First-principles data

At the r²SCAN level, Li2Ca4O5 (P-3m1) shows a ρ of 3.13 g cm⁻³, an energy relative to competing phases of 8 meV/atom and a cohesive energy E<sub>c</sub> of 5.21 eV per atom.

According to r2SCAN+rVV10, YbCs<sub>2</sub>I<sub>2</sub>Br<sub>2</sub> (I4/mmm, no. 139) has a ρ of 4.69 g cm⁻³, an energy relative to competing phases of -16 meV/atom and a cohesive energy E<sub>c</sub> of 3.37 eV per atom.